First-principles data

Within HSE06+SOC, hole transport in monoclinic Ga2Ag2TeSe3 [C2, No. 5] is found to have a maximum power factor per unit relaxation time (PF/τ) for Seebeck magnitudes ≥ 100 μV/K at 300 K of 4.9 ×10¹⁰ W/(m K² s).